Simulation summary

With r²SCAN on r²SCAN+rVV10 geometries, we obtain for a surface N atom (bonded to H and 2 Si; 0.3 Å below the adsorbate-free surface's top heavy atom) beside reacted H2O (split into OH (on Si) and H (on N)) on clean (0001) surface of β-Si3N4 (coverage 0.67 × 10¹⁴ cm⁻²) (remark: the surface is metastable, as it has a lower form; other products may be lower) a Bader charge on N in the ground state of -1.98 e and a Bader charge on core-ionised N, counting the hole's positive charge of -1.55 e.